Computed values

According to r²SCAN, substitutional Au on the Hf site in monoclinic HfO2 [#14] (net spin 0 μB at charge -3 and 1 μB at charge -4) (remark: it has rearranged away from the named sites; one charge is never the lowest (negative U); the host also self-traps holes; such energies were too low in their lab check) has a vertical optical emission energy, defect to valence band, charge -4 before capture of 2.69 eV.
At the HSE06 + Boltzmann transport with a constant mean free path level, Pt3O4 [#223] (r2SCAN structure) (remark: not checked against measurements) shows an orbital MR (B ⊥ I, Bλ = 100 T nm, three-axis average) of 1.3 %, an orbital MR (B ⊥ I, Bλ = 1000 T nm, three-axis average) of 31 %, an orbital Δρ∥/ρ0 averaged over three axes at Bℓ = 100 T·nm of 0.42 % and an orbital Δρ∥/ρ0 averaged over three axes at Bℓ = 1000 T·nm of 5.4 %.
At the ωB97M-V/C-PCM//B3LYP-D4 with no outer waters level, HO2⁻ binding to [Bi(HO2)2(H2O)4]⁺ in water to give [Bi(HO2)2(H2O2)(OH)] with release of 3 H2O (ligand, in any protonation state: peroxide) (remark: the same calculation in ωB97M-V/SMD missed its lab check) shows a log stability constant (log₁₀ K) at 25 °C of 22.2.
According to ωB97M-V//ωB97X-D3(BJ), gaseous C4H5N2 (SMILES C[N+]1=[C-][N]C=C1) (remark: not checked against measurements) has an adiabatic electron affinity of 1.79 eV.